Calculated properties

Calculations on wurtzite-phase ZnO with an uncompensated oxygen vacancy concentration of 2.08% of O sites (no applied stress or strain, Zn48O47 cell, mono-domain) with r2SCAN (remark: not checked against measurements) yield a piezoelectric coefficient e33 of 1.20 C/m², a piezoelectric coefficient e31 of -0.60 C/m², a piezoelectric coefficient e15 of -0.46 C/m² and an e31,f piezoelectric coefficient of a substrate-clamped film of -1.20 C/m².
With PBEsol, we obtain for wurtzite ZnO with Mg on 50% of the cation sites ((0001) film at -3% biaxial strain, one quasi-random Zn24Mg24O48 cell, single domain) (remark: not checked against measurements) a piezoelectric coefficient e33 of 1.03 C/m², a piezoelectric coefficient e31 of -0.75 C/m², a piezoelectric coefficient e15 of -0.60 C/m² and an e31,f piezoelectric coefficient of a substrate-clamped film of -1.20 C/m².
With r²SCAN+rVV10, we obtain for wurtzite GaN with La on 16.7% of the cation sites ((0001) film at -3% biaxial strain, one quasi-random Ga40La8N48 cell, single domain) (remark: not checked against measurements) a piezoelectric coefficient e33 of 0.49 C/m², a piezoelectric coefficient e31 of -0.75 C/m², a piezoelectric coefficient e15 of -0.66 C/m² and an e31,f piezoelectric coefficient of a substrate-clamped film of -0.93 C/m².
Calculations on ZrO2 (polar orthorhombic Pca2₁) doped with Mg on 3.12% of the cation sublattice and charge-balanced by vacancies on 1.56% of O sites (biaxially strained (0%) (001) film, one Zr31MgO63 special quasi-random supercell, monodomain state, direction 1 the long axis and direction 3 the polar axis, with P measured from fluorite) with LDA (remark: not checked against measurements) yield a piezoelectric coefficient e33 of -1.61 C/m², a piezoelectric coefficient e31 of -0.97 C/m², a piezoelectric coefficient e32 of -1.65 C/m², a piezoelectric coefficient e15 of -0.16 C/m² and a piezoelectric coefficient e24 of 0.77 C/m².
With LDA, we obtain for wurtzite AlN co-doped with Li (8.33% of cation sites) and Si (16.7% of cation sites) (no applied stress, one SQS realization with cell contents Al36Si8Li4N48, uniformly poled (one domain)) (remark: not checked against measurements) a piezoelectric coefficient e33 of 1.53 C/m², a piezoelectric coefficient e31 of -0.58 C/m², a piezoelectric coefficient e15 of -0.34 C/m² and an e31,f piezoelectric coefficient of a substrate-clamped film of -1.02 C/m².
With r2SCAN, we obtain for HfO2 (polar orthorhombic Pca2₁) doped with B on 12.5% of the cation sublattice and charge-balanced by vacancies on 3.12% of O sites (zero external stress, one Hf28B4O62 SQS supercell, one domain, index 1 for the long axis and 3 for the polar axis, pointing along P relative to fluorite) (remark: not checked against measurements) a piezoelectric coefficient e33 of -0.90 C/m², a piezoelectric coefficient e31 of -1.49 C/m², a piezoelectric coefficient e32 of -0.79 C/m², a piezoelectric coefficient e15 of -0.32 C/m² and a piezoelectric coefficient e24 of 0.23 C/m².
With PBEsol, we obtain for orthorhombic Pca2_1 ZrO2 with La and Ge on 6.25% and 3.12% of the cation sites and compensating V_O on 1.56% of the O sites (zero external stress, one Zr29La2GeO63 SQS supercell, one domain, index 1 for the long axis and 3 for the polar axis, pointing along P relative to fluorite) (remark: not checked against measurements) a piezoelectric coefficient e33 of -1.06 C/m², a piezoelectric coefficient e31 of -0.93 C/m², a piezoelectric coefficient e32 of -1.27 C/m², a piezoelectric coefficient e15 of 0.25 C/m² and a piezoelectric coefficient e24 of 0.62 C/m².
With HSE06, we obtain for polar orthorhombic (Pca21) ZrO2 with Y on 6.25% of the cation sites, Ge on 3.12% of the cation sites and compensating vacancies on 1.56% of the O sites (stress-free, one quasi-random Zr29Y2GeO63 cell, single domain, axis 1 the long one and 3 along the polarization as counted from fluorite) (remark: not checked against measurements; functionals disagree widely) a piezoelectric coefficient e33 of -0.74 C/m².
Calculations on wurtzite AlN with Mg on 16.7% of the cation sites and Hf on 16.7% of the cation sites ((0001) film at +3% biaxial strain, one quasi-random Al32Mg8Hf8N48 cell, single domain) with r2SCAN (remark: not checked against measurements) yield a piezoelectric coefficient e33 of 3.40 C/m², a piezoelectric coefficient e31 of -0.57 C/m², a piezoelectric coefficient e15 of -0.07 C/m² and an e31,f piezoelectric coefficient of a substrate-clamped film of -3.16 C/m².
With r²SCAN+rVV10, we obtain for HfO2 (polar orthorhombic Pca2₁) doped with Yb on 12.5% of the cation sublattice and charge-balanced by vacancies on 3.12% of O sites (zero external stress, one Hf28Yb4O62 SQS supercell, one domain, index 1 for the long axis and 3 for the polar axis, pointing along P relative to fluorite) (remark: not checked against measurements) a piezoelectric coefficient e33 of -0.66 C/m², a piezoelectric coefficient e31 of -0.03 C/m², a piezoelectric coefficient e32 of -1.05 C/m², a piezoelectric coefficient e15 of 0.25 C/m² and a piezoelectric coefficient e24 of 0.67 C/m².
With HSE06, we obtain for w-Al0.67Sc0.33N with 2.08% of the anion sites occupied by C and 2.08% by O (no applied stress, one SQS realization with cell contents Al32Sc16CN46O, uniformly poled (one domain)) (remark: not checked against measurements) a piezoelectric coefficient e33 of 2.54 C/m², a piezoelectric coefficient e31 of -0.73 C/m², a piezoelectric coefficient e15 of -0.23 C/m² and an e31,f piezoelectric coefficient of a substrate-clamped film of -2.35 C/m².
Calculations on wurtzite AlN co-doped with Zn (8.33% of cation sites) and Hf (8.33% of cation sites) ((0001) film, εxx = εyy = 0%, single SQS cell (Al40Zn4Hf4N48), single ferroelectric domain) with r²SCAN+rVV10 (remark: not checked against measurements) yield a piezoelectric coefficient e33 of 1.76 C/m², a piezoelectric coefficient e31 of -0.66 C/m², a piezoelectric coefficient e15 of -0.31 C/m² and an e31,f piezoelectric coefficient of a substrate-clamped film of -1.30 C/m².
Calculations on polar orthorhombic (Pca21) HfO2 with La on 3.12% of the cation sites and Nb on 3.12% of the cation sites (stress-free, one quasi-random Hf30LaNbO64 cell, single domain, axis 1 the long one and 3 along the polarization as counted from fluorite) with PBEsol (remark: not checked against measurements) yield a piezoelectric coefficient e33 of -1.43 C/m², a piezoelectric coefficient e31 of -1.76 C/m², a piezoelectric coefficient e32 of -1.44 C/m², a piezoelectric coefficient e15 of -0.24 C/m² and a piezoelectric coefficient e24 of 0.73 C/m².
Calculations on wurtzite AlN with 8.33% La on the cation sublattice ((0001) film, εxx = εyy = 0%, single SQS cell (Al44La4N48), single ferroelectric domain) with r2SCAN (remark: not checked against measurements) yield a piezoelectric coefficient e33 of 1.45 C/m², a piezoelectric coefficient e31 of -0.56 C/m², a piezoelectric coefficient e15 of -0.42 C/m² and an e31,f piezoelectric coefficient of a substrate-clamped film of -1.02 C/m².
Calculations on B4 AlN with 4.17% cation deficiency and 4.17% nitrogen deficiency in the form of charge-compensating vacancies (no applied stress or strain, Al46N46 cell, mono-domain) with HSE06 yield a piezoelectric coefficient e33 of 1.50 C/m², a piezoelectric coefficient e31 of -0.54 C/m², a piezoelectric coefficient e15 of -0.25 C/m² and an e31,f piezoelectric coefficient of a substrate-clamped film of -1.02 C/m².
Calculations on wurtzite ZnO with 8.33% Be on the cation sublattice ((0001) film, εxx = εyy = +1%, single SQS cell (Zn44Be4O48), single ferroelectric domain) with r²SCAN+rVV10 (remark: not checked against measurements) yield a piezoelectric coefficient e33 of 1.43 C/m², a piezoelectric coefficient e31 of -0.58 C/m², a piezoelectric coefficient e15 of -0.47 C/m² and an e31,f piezoelectric coefficient of a substrate-clamped film of -1.33 C/m².
With r2SCAN, we obtain for polar orthorhombic (Pca21) ZrO2 with La on 3.12% of the cation sites and Ta on 3.12% of the cation sites (stress-free, one quasi-random Zr30LaTaO64 cell, single domain, axis 1 the long one and 3 along the polarization as counted from fluorite) (remark: not checked against measurements) a piezoelectric coefficient e33 of -1.63 C/m², a piezoelectric coefficient e31 of -2.25 C/m², a piezoelectric coefficient e32 of -1.90 C/m², a piezoelectric coefficient e15 of -0.33 C/m² and a piezoelectric coefficient e24 of 0.77 C/m².
With LDA, we obtain for wurtzite AlN with 8.33% Lu on the cation sublattice (no applied stress, one SQS realization with cell contents Al44Lu4N48, uniformly poled (one domain)) (remark: not checked against measurements) a piezoelectric coefficient e33 of 1.85 C/m², a piezoelectric coefficient e31 of -0.71 C/m², a piezoelectric coefficient e15 of -0.35 C/m² and an e31,f piezoelectric coefficient of a substrate-clamped film of -1.42 C/m².
Calculations on polar Pca2₁ ZrO2 with cation-site fractions of 3.12% Mg and 3.12% Mo (zero external stress, one Zr30MgMoO64 SQS supercell, one domain, index 1 for the long axis and 3 for the polar axis, pointing along P relative to fluorite) with HSE06 (remark: not checked against measurements) yield a piezoelectric coefficient e33 of -1.78 C/m², a piezoelectric coefficient e31 of -2.91 C/m², a piezoelectric coefficient e32 of -2.09 C/m², a piezoelectric coefficient e15 of -0.49 C/m² and a piezoelectric coefficient e24 of 0.52 C/m².
Calculations on HfO2 (polar orthorhombic Pca2₁) doped with Y on 18.8% of the cation sublattice and charge-balanced by vacancies on 4.69% of O sites (zero external stress, one Hf26Y6O61 SQS supercell, one domain, index 1 for the long axis and 3 for the polar axis, pointing along P relative to fluorite) with PBEsol (remark: not checked against measurements; the polar phase is strongly distorted) yield a piezoelectric coefficient e33 of 0.11 C/m², a piezoelectric coefficient e31 of 1.14 C/m², a piezoelectric coefficient e32 of 0.28 C/m², a piezoelectric coefficient e15 of 0.33 C/m² and a piezoelectric coefficient e24 of 0.71 C/m².
With PBEsol, we obtain for wurtzite Al0.83Sc0.17N with Ga on 16.7% of the cation sites (stress-free, one quasi-random Al32Sc8Ga8N48 cell, single domain) (remark: not checked against measurements) a piezoelectric coefficient e33 of 1.82 C/m², a piezoelectric coefficient e31 of -0.67 C/m², a piezoelectric coefficient e15 of -0.31 C/m² and an e31,f piezoelectric coefficient of a substrate-clamped film of -1.46 C/m².
Calculations on polar Pca2₁ ZrO2 with cation-site fractions of 3.12% Y and 3.12% Ta (zero external stress, one Zr30YTaO64 SQS supercell, one domain, index 1 for the long axis and 3 for the polar axis, pointing along P relative to fluorite) with LDA (remark: not checked against measurements) yield a piezoelectric coefficient e33 of -1.79 C/m², a piezoelectric coefficient e31 of -1.27 C/m², a piezoelectric coefficient e32 of -1.70 C/m², a piezoelectric coefficient e15 of -0.18 C/m² and a piezoelectric coefficient e24 of 0.79 C/m².
Calculations on wurtzite AlN co-doped with Be (12.5% of cation sites) and Si (12.5% of cation sites) (no applied stress, one SQS realization with cell contents Al36Be6Si6N48, uniformly poled (one domain)) with r²SCAN+rVV10 (remark: not checked against measurements) yield a piezoelectric coefficient e33 of 1.26 C/m², a piezoelectric coefficient e31 of -0.50 C/m², a piezoelectric coefficient e15 of -0.25 C/m² and an e31,f piezoelectric coefficient of a substrate-clamped film of -0.85 C/m².
Calculations on wurtzite AlN co-doped with Mg (8.33% of cation sites) and Zr (8.33% of cation sites) ((0001) film, εxx = εyy = +1%, single SQS cell (Al40Mg4Zr4N48), single ferroelectric domain) with r²SCAN+rVV10 (remark: not checked against measurements) yield a piezoelectric coefficient e33 of 2.16 C/m², a piezoelectric coefficient e31 of -0.62 C/m², a piezoelectric coefficient e15 of -0.25 C/m² and an e31,f piezoelectric coefficient of a substrate-clamped film of -1.51 C/m².
With r2SCAN, we obtain for wurtzite ZnO with 8.33% Ca on the cation sublattice ((0001) film, εxx = εyy = -3%, single SQS cell (Zn44Ca4O48), single ferroelectric domain) (remark: not checked against measurements) a piezoelectric coefficient e33 of 0.96 C/m², a piezoelectric coefficient e31 of -0.79 C/m², a piezoelectric coefficient e15 of -0.62 C/m² and an e31,f piezoelectric coefficient of a substrate-clamped film of -1.26 C/m².
Calculations on Hf0.75Zr0.25O2 (polar orthorhombic Pca2₁) doped with Ba on 3.12% of the cation sublattice and charge-balanced by vacancies on 1.56% of O sites (zero external stress, one Hf23Zr8BaO63 SQS supercell, one domain, index 1 for the long axis and 3 for the polar axis, pointing along P relative to fluorite) with HSE06 (remark: not checked against measurements) yield a piezoelectric coefficient e33 of -1.32 C/m², a piezoelectric coefficient e31 of -1.91 C/m², a piezoelectric coefficient e32 of -1.65 C/m², a piezoelectric coefficient e15 of -0.34 C/m² and a piezoelectric coefficient e24 of 0.47 C/m².
With PBEsol, we obtain for wurtzite AlN with Mg on 16.7% of the cation sites and Ta on 8.33% of the cation sites ((0001) film at +1% biaxial strain, one quasi-random Al36Mg8Ta4N48 cell, single domain) (remark: not checked against measurements) a piezoelectric coefficient e33 of 2.18 C/m², a piezoelectric coefficient e31 of -0.56 C/m², a piezoelectric coefficient e15 of -0.23 C/m² and an e31,f piezoelectric coefficient of a substrate-clamped film of -1.60 C/m².
Calculations on wurtzite GaN with 50% Er on the cation sublattice (no applied stress, one SQS realization with cell contents Ga24Er24N48, uniformly poled (one domain)) with r2SCAN (remark: not checked against measurements) yield a piezoelectric coefficient e33 of 2.34 C/m², a piezoelectric coefficient e31 of -0.56 C/m², a piezoelectric coefficient e15 of -0.19 C/m² and an e31,f piezoelectric coefficient of a substrate-clamped film of -2.17 C/m².
With r2SCAN, we obtain for Sc-substituted wurtzite GaN (33.3% of all cation sites) with neighboring c-plane cation layers filled one by one (no applied stress or strain, Ga32Sc16N48 cell, mono-domain) (remark: not checked against measurements) a piezoelectric coefficient e33 of 0.92 C/m², a piezoelectric coefficient e31 of -0.34 C/m², a piezoelectric coefficient e15 of -0.35 C/m² and an e31,f piezoelectric coefficient of a substrate-clamped film of -0.70 C/m².
With PBEsol, we obtain for wurtzite AlN with 8.33% Sb on the cation sublattice (no applied stress, one SQS realization with cell contents Al44Sb4N48, uniformly poled (one domain)) (remark: not checked against measurements) a piezoelectric coefficient e33 of 0.90 C/m², a piezoelectric coefficient e31 of -0.49 C/m², a piezoelectric coefficient e15 of -0.12 C/m² and an e31,f piezoelectric coefficient of a substrate-clamped film of -0.77 C/m².
With LDA, we obtain for Hf0.5Zr0.5O2 (polar orthorhombic Pca2₁) doped with Ga on 6.25% of the cation sublattice and charge-balanced by vacancies on 1.56% of O sites (biaxially strained (0%) (001) film, one Hf15Zr15Ga2O63 special quasi-random supercell, monodomain state, direction 1 the long axis and direction 3 the polar axis, with P measured from fluorite) (remark: not checked against measurements) a piezoelectric coefficient e33 of -1.22 C/m², a piezoelectric coefficient e31 of -0.75 C/m², a piezoelectric coefficient e32 of -1.40 C/m², a piezoelectric coefficient e15 of -0.10 C/m² and a piezoelectric coefficient e24 of 0.99 C/m².
Calculations on wurtzite Al0.75Sc0.25N with O on 6.25% of the anion sites and compensating vacancies on 2.08% of the cation sites ((0001) film at 0% biaxial strain, one quasi-random Al35Sc12N45O3 cell, single domain) with r2SCAN (remark: not checked against measurements) yield a piezoelectric coefficient e33 of 1.98 C/m², a piezoelectric coefficient e31 of -0.64 C/m², a piezoelectric coefficient e15 of -0.25 C/m² and an e31,f piezoelectric coefficient of a substrate-clamped film of -1.56 C/m².